mcbirneyite (V2Cu3O8), Cr dopant on a Cu site (Cr(Cu)) (4-fold site), 1 of 6 replaced; r²SCAN+rVV10 (remark: doubtful: it includes the strain energy of another functional's geometry); substitutional energy: -2.3 eV